[PBE] tetragonal Pb2NbTiO6 (P4/mmm): a-axis lattice constant = 4.030 Å, c = 8.057 Å, volumetric mass density = 8.262 g/cm3, ⟨d_NN⟩ = 2.157 Å, minimum distance from O to its nearest neighbors = 2.002 Å, largest O–ligand distance in the first coordination shell = 2.027 Å
[PBE] cubic AgAu2Sn (F-43m): atomic volume = 19.7 Å3/atom